First-principles data

According to LDA+U, Cs2BaV4O12 (P4/mmm) has a calculated direct gap E_g,dir of 2.737 eV.
According to PBEsol, Cd4CuGaO6 (P2/m) (at 6 GPa) has a longest Ga bond length in the first coordination shell of 2.022 angstrom and a relative change in volume ΔV/V_0 of -4.971 %.
At the PBEsol level, Al2Mn (Fm-3m) shows an average DOS within approximately ±0.2 eV of the Fermi level of 0.790 states/eV per atom, an avg. Fermi velocity v_F of 4.406 10⁵ m/s, a near-E_F spin polarization of -36.49 %, a G_H of 30.09 GPa, a Hill-averaged Young's modulus of 80.49 GPa and a single-crystal elastic constant C11 of 116.3 GPa.
According to PBE, Ga7AlP3As5 (Pm) has a reciprocal of the direction-averaged inverse hole effective mass of 0.147 mₑ.
At the PBE0@PBE level, ZnInAlO4 (Imma) (+3.38% shear strain between [100] and [001]) shows a calculated direct gap E_g,dir of 4.492 eV.
According to PET-MAD-S 1.6 (machine-learned potential), ZnS (R3m) (+3% shear strain between [11-20] and [0001]) has an energy relative to the unstrained structure of 1.573 meV per atom and a σ_shear of 0.865 GPa.
At the GW (G0W0 from PBEsol) level, HfSnO4 (P-4m2) (at 3 GPa) shows a calculated direct gap E_g,dir of 3.535 eV.
At the PBEsol level, Zn4SnSiO8 (F-43m) shows a calculated bandgap of 1.34 eV.
According to PBEsol, VCoSi (Amm2) (+1.5% biaxial strain in the (001) plane) has a longest Co bond length in the first coordination shell of 2.704 angstrom and a strain perpendicular to the (001) plane of -0.980 %.
At the PBE level, layered hexagonal AlN (P63/mmc) (+2.4% uniaxial strain along [0001], other dimensions held) shows an energy relative to the unstrained structure of 4.272 meV per atom and a uniaxial stress (tension positive) of 5.637 GPa.
According to PBEsol, NaYIr5Cu5 (Cmm2) has a density of 12.43 g/cc, an average nearest-neighbor distance ⟨d_NN⟩ of 2.529 angstrom, a length of lattice vector a of 5.104 angstrom, a unit cell dimension b of 8.948 angstrom, a lattice parameter c of 8.136 angstrom and an average distance from the Cu site to its first coordination shell of 2.668 angstrom.
According to GFN1-xTB (tight binding), Sn3Ge4Si3 (Cm) (+3% biaxial strain in the (11-20) plane) has an atomic volume of 26.5 Å³/atom.